LDA gives V substituting for In in rock-salt InSe in Fm-3m (25% V) an electronic DOS in a window of about ±0.4 eV centered on the Fermi energy of 0.559 states/eV per atom, a DOS spin polarization near EF of 39.72 %, a total spin moment ms of the cell of 3.136 μB and a maximum site-projected spin moment of 2.574 μB.